DFT results

Hf2TaC3 [Pnma]; DFT-r2SCAN; volume-normalized absorption cross section of a small nanosphere in water (400–700 nm): 12 μm²/μm³; volume-normalized absorption cross section of a small nanosphere in water (700–1350 nm): 14 μm²/μm³